Calculated properties

ScMn$_{2}$SiC in Cmcm, no. 63 by DFT (r2SCAN) → cell volume per atom 12.8 Å^3/atom